Formula  Space group  System  Method  Remark  Result
the reaction Al(CH3)2Cl* → Al(CH3)Cl* + CH3* on Al/Ni-terminated NiAl(110) precovered with 8.5 CO per nm²  -  0.94 nm² cell  harmonic transition-state theory on optB88-vdW//rev-vdW-DF2  the same calculation in rev-vdW-DF2 missed its lab check on clean surfaces' barriers; the barrier may be too high, as the path starts above the reactants' lowest state; may be too fast, as any rise to the separated fragments isn't counted  log10 of the forward rate constant in s⁻¹ (200 °C) 4.6; log10 of the forward rate constant in s⁻¹ (300 °C) 6.0; log10 of the forward rate constant in s⁻¹ (400 °C) 6.9
van der Waals heterostructure of monolayer SnS$_{2}$ on polar monolayer In$_{2}$Te$_{3}$ (α-In$_{2}$Se$_{3}$ structure)  -  √3×√3 polar layer rotated 30° and strained to the 2×2 SnS$_{2}$ lattice, octahedrally coordinated side toward the overlayer, polarization away from it  optB86b-vdW  not checked against measurements; rough, as the gap is nearly or fully closed  electrostatic potential step (vacuum above minus below) -0.975 V
oxidation of the Si–Ge linkage in the SiGe model compound Si(GeH$_{3}$)(SiH$_{3}$)(OH)–GeH$_{3}$ with AcOOH in H2O  -  3 additional H2O treated explicitly, etchant at 1 mol dm⁻³, oxidation in one elementary step as an alternative to the lowest route found  ωB97M-V/C-PCM//B3LYP-D4  this method missed its lab check; a structure keeps a stray imaginary mode; ωB97M-V's barriers for Ge and SiGe are far above those from measured etch rates  Gibbs energy barrier at 25 °C (largest rise from the reactants or any minimum reached first) 110.4 kJ/mol
Ga$_{7}$AlAs$_{8}$  F-43m  Fe$_\text{Ga}$, site 24g of an ordered alloy, 4 As neighbours, ⟨d⟩ = 2.46 Å  DD-RSH-CAM  this method missed its lab check on levels  zero phonon line (electron capture at charge 0) 1.27 eV; relaxation energy (electron capture at charge 0) 0.09 eV; emission peak if radiative (electron capture at charge 0) 1.17 eV; emission width at 300 K (electron capture at charge 0) 0.16 eV
Si-O bond cleavage of cluster Si(CF$_{3}$)(OH)$_{2}$-OSiH$_{3}$ (modelling a low-k film or a silane monolayer) by aqueous H$_{3}$PO$_{4}$  -  3 extra explicit H2O, [etchant] = 1 M, associative pathway  PBE0-D3(BJ)/SMD//B3LYP-D4  this method missed its lab check; the change with temperature is unreliable  log10 of the Eyring rate per bond in s⁻¹ (80 °C, 1 mol/L of etchant) 3.5; log10 of the Eyring rate per bond in s⁻¹ (160 °C, 1 mol/L of etchant) 3.1
the reaction CH3CH2I* → C2H5* + I* on Ru(0001) precovered with 4.9 I per nm²  -  1.02 nm² cell  RPBE//rev-vdW-DF2  any barrier to entering the layer is left out; further bonds break past the saddle  energy of the transition state relative to the gas-phase reactant 1.02 eV
amorphous In-Ga-Zn oxide (In:Ga:Zn = 4:1:1)  -  O atom (bonded to 2 In, 1 Ga and 1 Zn; 3.04 Å from the defect) at an O vacancy with one H 3.6 Å away (charge -1; as H on metal; the missing O was bonded to 2 In, 1 Ga and 1 Zn; the metals nearest to the vacant site are Zn at 1.8 Å, In at 1.8 Å, Zn at 2.5 Å, In at 2.7 Å and In at 3.5 Å)  DFT-r2SCAN  such values missed their lab check; a learned potential made the glass; it may ionize in a larger cell; metals trap two of the electrons, and in HSE06 such forms are almost never as stable as charge +1  quadrupole coupling C_Q of ¹⁷O 2.21 MHz; field-gradient asymmetry η 0.77
free monolayer of h-BN  -  one impact of a neutral 50 eV Ar atom, incident at 75° from the normal, on a line that passes 1.75 Å from N at the top and 1.78 Å from B at the top, slab at 0 K  r²SCAN molecular dynamics  one trajectory, not a mean  greatest depth of the Ar (below the host's highest atom, negative above it) -1.91 Å; closest approach of the projectile to any B atom 2.17 Å; closest approach of the projectile to any N atom 2.09 Å; greatest recoil energy of any of the slab's B atoms 0.42 eV; greatest recoil energy of any of the slab's N atoms 1.31 eV
amorphous mixed oxide of indium, gallium and zinc in the atomic proportions 3:2:1  -  O atom (bonded to 2 In and 2 Ga; to 1 In and 2 Ga without the defect; 2.62 Å from the defect) at an O vacancy holding two H (charge 0; as two H on metals; the missing O was bonded to 2 In and 2 Ga; nearest metals Ga at 1.6 Å, Ga at 1.9 Å, In at 2.9 Å, In at 3.4 Å and In at 3.5 Å)  DFT-r2SCAN  such values missed their lab check; a learned potential made the glass; includes a lasting rearrangement of the glass  quadrupole coupling C_Q of ¹⁷O -3.37 MHz; field-gradient asymmetry η 0.55
GaAs(100)-(2×2), ending in As-S pairs  -  recoil ejection of Ga from the surface, θ = 0° kick along the outward normal to Ga, 9.38 eV, anchored by 3 Ga-As and 1 Ga-S bonds, 1.50 Å below the highest atom, 1.28 nm² cell, 0 K, single trajectory  r²SCAN molecular dynamics  -  greatest force pulling the Ga back 3.89 eV/Å; rise of the Ga at the greatest force 0.78 Å; angle of its flight from the normal (as the Ga comes clear) 34 degrees; kinetic energy of its lateral motion (as the Ga comes clear) 0.53 eV; kinetic energy of the slab (as the Ga comes clear) 0.70 eV; largest displacement in the slab (as the Ga comes clear) 1.71 Å
one adsorbed Bi atom on an Ta(100) substrate  -  -  r²SCAN+rVV10  -  distance to the nearest Ta atom (at the easiest hop's saddle) 2.85 Å; height above the clean surface's outermost atom (at the easiest hop's saddle) 2.46 Å; Bader charge (at the easiest hop's saddle) -0.70 e; magnitude of its Hirshfeld spin moment (at the easiest hop's saddle) 0.00 μB
intermediate of the gas-phase abstraction NiCl2 + GeH3 → NiCl + GeH3Cl  -  doublet, with both the old and the new bonds  PW6B95-D3(BJ)//ωB97X-D3(BJ)  not checked against measurements  enthalpy at 298 K relative to the separated reactants -159.8 kJ/mol